First-principles data

Sc$_{2}$FeRuCo$_{4}$C$_{2}$ (I4/mmm) by LAK (remark: doubtful: it includes the strain energy of another functional's geometry) → energy of mixing ΔE$_{mix}$ (reference states: ScRuCo$_{2}$C and ScFeCo$_{2}$C, both in space group P4/mmm) -29.92 meV/atom